HSE06-D3(BJ)//r²SCAN+rVV10 run on amorphous HfO2 film surface carrying 6.7 fluorine atoms per nm², reaction Hf(PMe3)* + 4 F* → Hf vacancy + HfF4(PMe3)(g) at a top Hf atom (originally bonded to 5 F and 1 O), 1.19 nm² supercell (remark: not checked against measurements; a state may be metastable; one patch of a glass that a learned potential made; the surface is metastable, as it has a lower form) finished: energy to desorb the etch product = 4.41 eV
r²SCAN+rVV10 run on fluorinated α-Al2O3 (0001) surface with an F coverage of 15.3 nm⁻², reaction AlBr3* → Al vacancy + AlBr3(g) at a top Al atom (originally bonded to 3 O and 3 F), 1.37 nm² supercell (remark: not checked against measurements) finished: energy to desorb the etch product = 1.01 eV
ωB97M-V//r²SCAN+rVV10 run on α-AlF3(11-20), reaction Al(acac)3* → Al vacancy + Al(acac)3(g) at a top Al atom (originally bonded to 5 F), 1.39 nm² supercell (remark: not checked against measurements; a state may be metastable) finished: energy to desorb the etch product = 4.58 eV
rev-vdW-DF2//r²SCAN+rVV10 run on beta-ZrF4 (100), reaction ZrI* + 3 F* → Zr vacancy + ZrF3I(g) at a top Zr atom (originally bonded to 6 F), 1.54 nm² supercell (remark: not checked against measurements) finished: energy to desorb the etch product = 2.52 eV
ωB97M-V//r²SCAN+rVV10 run on amorphous HfF4, reaction Hf(HCOO)4* → Hf vacancy + Hf(HCOO)4(g) at a top Hf atom (originally bonded to 6 F), 1.39 nm² cell (remark: not checked against measurements; one site of one small amorphous model) finished: energy to desorb the etch product = 4.32 eV
HSE06-D3(BJ)//r²SCAN+rVV10 run on HfF4 (100) surface, reaction Hf(HCOO)4* → Hf vacancy + Hf(HCOO)4(g) at a top Hf atom (originally bonded to 6 F), 1.52 nm² supercell (remark: not checked against measurements; a state may be metastable) finished: energy to desorb the etch product = 4.28 eV